Crystal; Space group; Functional; Result
BaNdMn2O5; P4/mmm; r2SCAN+U; "R at λ = 450 nm 14 %; R at λ = 550 nm 11 %; R at λ = 633 nm 8 %; R at λ = 650 nm 8 %"
Sc₅AuSb₂; Pbam, no. 55; DFT (r2SCAN); calculated electronic band gap 0.00 eV
Pb₂VO₂(SeO₃)₂Cl; P2₁, no. 4; r2SCAN shifted to the HSE06 gap; "refractive index n at 25° from [100] (λ = 589 nm) 2.13; refractive index at 589 nm for light polarized along b 2.28; n at 589 nm along the indicatrix axis 47° from the crystallographic c axis 2.29"
FrNiInF6; Imma; r2SCAN+U; Ni spin moment magnitude (with SOC) 1.74 Bohr magnetons
ScNi4Si; Cmmm; DFT (r2SCAN); "imaginary part of the dielectric constant due to interband transitions at 0.5 eV 98; imaginary part of the dielectric constant due to interband transitions at 0.75 eV 59; imaginary part of the dielectric constant due to interband transitions at 1 eV 38; imaginary part of the dielectric constant due to interband transitions at 1.25 eV 32; imaginary part of the dielectric constant due to interband transitions at 1.5 eV 23; imaginary part of the dielectric constant due to interband transitions at 2 eV 16"
CrPd₆Pt; P4/mmm, no. 123; DFT (r2SCAN); "Cr spin moment magnitude (with SOC) 3.29 Bohr magnetons; Pt spin moment magnitude (with SOC) 0.24 Bohr magnetons"
Tl₃Sm₂BiSe₆; C2/m, no. 12; r2SCAN+rVV10; "m_e* (DOS) 0.29 m₀; effective conduction band density of states (300 K) 4e+18 cm^-3; ΔE to next CB 0.70 eV; effective mass (holes) 0.38 m₀; hole DOS mass m_dh 0.39 m₀; effective density of states in the valence band at room temperature 6.1e+18 cm^-3"
Y₂Cu₃Zn₅; P4̄m2, no. 115; DFT (r2SCAN); calculated electronic band gap 0.00 eV
Hf₃N₄ (hafnium(IV) nitride); Pnma, no. 62; r2SCAN + spin-orbit coupling; "spin splitting ΔE_VB 0.00 meV; valence-band spin-splitting strength α_v 0.00 eV Å; CB spin splitting 0.00 meV; spin-splitting strength α in the conduction band 0.00 eV Å"
InAlSb₂; P4̄m2, no. 115; r2SCAN+rVV10; "m_e* (DOS) 0.28 m₀; effective conduction band density of states (300 K) 3.7e+18 cm^-3; ΔE to next CB 0.30 eV; effective mass (holes) 0.31 m₀; hole DOS mass m_dh 0.72 m₀; effective density of states in the valence band at room temperature 1.5e+19 cm^-3"
FeCu2Al7; P4/mnc; DFT (r2SCAN); "real permittivity ε′ at 633 nm 8.3; imaginary part of the dielectric function at 633 nm 37"
Ba2In5P5; Pnma; r2SCAN+rVV10; calculated lowest direct bandgap 0.59 eV